Calculated properties

Q: What does HSE06 give for LiRb₂Sb (Cmcm)?
A: The highest zone-centre vibration of the computed cell is 438.6 cm⁻¹.

Q: What does PET-OMat-S (machine-learned potential) give for Ag2In (C2/c)?
A: The volume is 19.6 Å³/atom.

Task: estimate the PBEsol result for InKRb₂Br₄ (P2/m) (-1% strain applied along the [001] axis).
Answer: static dielectric constant 9.9

Q: What does HSEsol give for Ti3AlC (Pm-3m) (+1.5% uniaxial strain along [110])?
A: The volume is 14.1 Å³/atom.